DFT results

We ran RPBE ΔSCF on r²SCAN+rVV10 geometries on a surface Mo atom (bonded to 10 Mo, and to F and C of the adsorbate; level with the adsorbate-free surface's top heavy atom) beside intact adsorbed hexafluorobutadiene on pristine molybdenum (110) substrate (surface concentration Γ = 0.89 nm⁻²) (remark: its lab check passed, but had no case like this; at best metastable, as a reacted form is lower) and found that its Mo 3d5/2 binding energy (referenced to the Fermi level, calibrated to one measured line) is 227.81 eV and its ΔBE(Mo 3d5/2) vs. the substrate peak is -0.09 eV.